Calculated properties

At the PBEsol on HSE06 geometries level, a Bi substitutional on Ga in beta-gallium oxide (charge +1, spin 1/2, on the Ga site with 6 O at a mean 2.00 Å, about Cs symmetry, nucleus: Ga with 6 O at 1.91 to 2.12 Å, 3.16 Å from the atom with the most spin, mean of 2 alike) shows a ⁶⁹Ga quadrupolar coupling constant CQ of 4.52 MHz and a Voronoi atomic spin population ρ of 0.001 electrons. According to PBEsol on HSE06 geometries, the Mn-Cd pair (Mn(Ga)–Cd(Ga)) in alpha-gallium nitride (charge 0, spin 3/2, about Cs symmetry, nucleus: Ga with 4 N at 1.94 to 1.97 Å, 3.17 Å from the atom with the most spin, mean of 2 alike) has a ⁶⁹Ga quadrupolar coupling constant CQ of 7.71 MHz and a Voronoi atomic spin population ρ of 0.008 electrons.